Simulation summary

Task: estimate the r2SCAN result for the neutral point defect V_Ni in LiZrNiIn (F4̄3m) (32-atom supercell, referenced to the pure elements).
Answer: formation enthalpy 2.6 eV

Q: What does PBEsol give for the neutral point defect V_Sb in CrPt₆Sb (P4/mmm) (32-atom supercell, referenced to the pure elements)?
A: The formation enthalpy is 1.2 eV.